* Pt₄HfMg₃ (No. 51): DFT (r2SCAN) shear elastic modulus 63.3 GPa, elastic modulus (E) 167 GPa, transverse contraction ratio 0.32, calculated density 13.2 g/cm³, bulk modulus (K) 153 GPa, universal anisotropy factor A_U 0.35
* AlAu₄Mg₂Ca (No. 166): DFT (r2SCAN) shear elastic modulus 27.1 GPa, elastic modulus (E) 71.7 GPa, transverse contraction ratio 0.32, calculated density 9.77 g/cm³, bulk modulus (K) 59.5 GPa, universal anisotropy factor A_U 1.9
* Cr₂XeF₁₀ (No. 2): r2SCAN+U+rVV10 shear elastic modulus 12.3 GPa, elastic modulus (E) 31.3 GPa, transverse contraction ratio 0.27, calculated density 3.75 g/cm³, bulk modulus (K) 21.1 GPa, universal anisotropy factor A_U 0.94
* GaIrFeMn (No. 216): DFT (r2SCAN) shear elastic modulus 68.6 GPa, elastic modulus (E) 181 GPa, transverse contraction ratio 0.32, calculated density 11.7 g/cm³, bulk modulus (K) 166 GPa, universal anisotropy factor A_U 4.2
* La2PdAg2 (Amm2): DFT (r2SCAN) shear elastic modulus 16.1 GPa, elastic modulus (E) 44.5 GPa, transverse contraction ratio 0.38, calculated density 7.88 g/cm³, bulk modulus (K) 62.2 GPa, universal anisotropy factor A_U 1.2
* ZrPdAu2 (Pmmn): DFT (r2SCAN) shear elastic modulus 49.1 GPa, elastic modulus (E) 134 GPa, transverse contraction ratio 0.36, calculated density 14 g/cm³, bulk modulus (K) 162 GPa, universal anisotropy factor A_U 0.81
* inverse weberite MnFeF₅·2H₂O: r2SCAN+U shear elastic modulus 29.0 GPa, elastic modulus (E) 74.3 GPa, transverse contraction ratio 0.28, calculated density 2.92 g/cm³, bulk modulus (K) 53.7 GPa, universal anisotropy factor A_U 0.46
* Fe₂Se₃O₉ (No. 176): r2SCAN+U shear elastic modulus 18.5 GPa, elastic modulus (E) 46.3 GPa, transverse contraction ratio 0.25, calculated density 4.06 g/cm³, bulk modulus (K) 29.1 GPa, universal anisotropy factor A_U 1.6
* C₂₈H₃₂Cl₂MnN₈O₂ (No. 2): r2SCAN+rVV10 shear elastic modulus 6.4 GPa, elastic modulus (E) 16.7 GPa, transverse contraction ratio 0.30, calculated density 1.50 g/cm³, bulk modulus (K) 13.5 GPa, universal anisotropy factor A_U 1.0
* ZrAgYS₄ (No. 74): DFT (r2SCAN) shear elastic modulus 24.7 GPa, elastic modulus (E) 65.9 GPa, transverse contraction ratio 0.34, calculated density 4.17 g/cm³, bulk modulus (K) 66.8 GPa, universal anisotropy factor A_U 0.55
* Ca2Pd2As (Immm): DFT (r2SCAN) shear elastic modulus 30.7 GPa, elastic modulus (E) 81.4 GPa, transverse contraction ratio 0.33, calculated density 5.86 g/cm³, bulk modulus (K) 75.9 GPa, universal anisotropy factor A_U 2.3
* L10 IrNb: DFT (r2SCAN) shear elastic modulus 109 GPa, elastic modulus (E) 290 GPa, transverse contraction ratio 0.33, calculated density 14.9 g/cm³, bulk modulus (K) 275 GPa, universal anisotropy factor A_U 0.92 [observed: Young's modulus = 268 GPa (L1_0), density = 15.2 g/cm³ (L1_0), bulk modulus = 301 GPa (CuAu type)]
* BiPt₂Y₅ (No. 140): DFT (r2SCAN) shear elastic modulus 23.7 GPa, elastic modulus (E) 63.8 GPa, transverse contraction ratio 0.34, calculated density 8.25 g/cm³, bulk modulus (K) 67.9 GPa, universal anisotropy factor A_U 1.4
* CoY₆Br₁₀ (No. 2): r2SCAN+rVV10 shear elastic modulus 15.1 GPa, elastic modulus (E) 37.4 GPa, transverse contraction ratio 0.24, calculated density 4.51 g/cm³, bulk modulus (K) 22.8 GPa, universal anisotropy factor A_U 0.98
* PtRu₃Ti₄ (No. 47): DFT (r2SCAN) shear elastic modulus 80.3 GPa, elastic modulus (E) 215 GPa, transverse contraction ratio 0.34, calculated density 9.74 g/cm³, bulk modulus (K) 222 GPa, universal anisotropy factor A_U 0.10
* GaAgMg₂ (No. 123): DFT (r2SCAN) shear elastic modulus 21.7 GPa, elastic modulus (E) 58.2 GPa, transverse contraction ratio 0.34, calculated density 5.14 g/cm³, bulk modulus (K) 62.1 GPa, universal anisotropy factor A_U 5.0
* RhCaN (No. 131): DFT (r2SCAN) shear elastic modulus 53.3 GPa, elastic modulus (E) 137 GPa, transverse contraction ratio 0.29, calculated density 5.39 g/cm³, bulk modulus (K) 81.9 GPa, universal anisotropy factor A_U 3.2
* Hf₂BSb (No. 194): DFT (r2SCAN) shear elastic modulus 70.6 GPa, elastic modulus (E) 180 GPa, transverse contraction ratio 0.27, calculated density 11 g/cm³, bulk modulus (K) 131 GPa, universal anisotropy factor A_U 0.46
* IrFe₄Ta (No. 216): DFT (r2SCAN) shear elastic modulus 93.5 GPa, elastic modulus (E) 244 GPa, transverse contraction ratio 0.30, calculated density 12.8 g/cm³, bulk modulus (K) 208 GPa, universal anisotropy factor A_U 0.18
* RhCr₃V₄ (No. 123): DFT (r2SCAN) shear elastic modulus 93.6 GPa, elastic modulus (E) 232 GPa, transverse contraction ratio 0.24, calculated density 7.44 g/cm³, bulk modulus (K) 149 GPa, universal anisotropy factor A_U 0.43
* Al₂FeCr₃ (No. 99): DFT (r2SCAN) shear elastic modulus 100 GPa, elastic modulus (E) 236 GPa, transverse contraction ratio 0.18, calculated density 5.61 g/cm³, bulk modulus (K) 122 GPa, universal anisotropy factor A_U 0.47
* Pd3TiSe4 (P-43m): r2SCAN+rVV10 shear elastic modulus 7.9 GPa, elastic modulus (E) 21.9 GPa, transverse contraction ratio 0.39, calculated density 5.97 g/cm³, bulk modulus (K) 33.3 GPa, universal anisotropy factor A_U 2.3
* CuZnGaSe3 (Cm): DFT (r2SCAN) shear elastic modulus 30.8 GPa, elastic modulus (E) 80.1 GPa, transverse contraction ratio 0.30, calculated density 5.44 g/cm³, bulk modulus (K) 67.4 GPa, universal anisotropy factor A_U 0.80
* Mo₃Y₂Si₄ (No. 14): DFT (r2SCAN) shear elastic modulus 105 GPa, elastic modulus (E) 260 GPa, transverse contraction ratio 0.24, calculated density 6.36 g/cm³, bulk modulus (K) 164 GPa, universal anisotropy factor A_U 0.08
* NiGeAsO₆ (No. 163): r2SCAN+U shear elastic modulus 74.2 GPa, elastic modulus (E) 195 GPa, transverse contraction ratio 0.31, calculated density 5.76 g/cm³, bulk modulus (K) 168 GPa, universal anisotropy factor A_U 1.2
* SnY₄SbSe₂ (No. 10): r2SCAN+rVV10 shear elastic modulus 43.1 GPa, elastic modulus (E) 107 GPa, transverse contraction ratio 0.24, calculated density 5.83 g/cm³, bulk modulus (K) 68.9 GPa, universal anisotropy factor A_U 0.93
* AuAgPdFe (No. 99): DFT (r2SCAN) shear elastic modulus 42.2 GPa, elastic modulus (E) 115 GPa, transverse contraction ratio 0.37, calculated density 12.5 g/cm³, bulk modulus (K) 144 GPa, universal anisotropy factor A_U 0.62
* W₂AlCuO₈ (No. 13): DFT (r2SCAN) shear elastic modulus 79.6 GPa, elastic modulus (E) 209 GPa, transverse contraction ratio 0.32, calculated density 7.82 g/cm³, bulk modulus (K) 188 GPa, universal anisotropy factor A_U 0.12
* In₂Pd₂Ca (No. 11): DFT (r2SCAN) shear elastic modulus 27.0 GPa, elastic modulus (E) 72.4 GPa, transverse contraction ratio 0.34, calculated density 7.39 g/cm³, bulk modulus (K) 73.7 GPa, universal anisotropy factor A_U 0.69
* CrAgO₂F₂ (No. 11): r2SCAN+U shear elastic modulus 22.6 GPa, elastic modulus (E) 61.7 GPa, transverse contraction ratio 0.36, calculated density 5.11 g/cm³, bulk modulus (K) 70.5 GPa, universal anisotropy factor A_U 2.1
* Rb2MgH4 (Pnma): DFT (r2SCAN) shear elastic modulus 7.3 GPa, elastic modulus (E) 18.6 GPa, transverse contraction ratio 0.27, calculated density 2.31 g/cm³, bulk modulus (K) 13.6 GPa, universal anisotropy factor A_U 1.6
* Ga₄MgSc (No. 71): DFT (r2SCAN) shear elastic modulus 45.9 GPa, elastic modulus (E) 114 GPa, transverse contraction ratio 0.24, calculated density 5.45 g/cm³, bulk modulus (K) 72.5 GPa, universal anisotropy factor A_U 0.20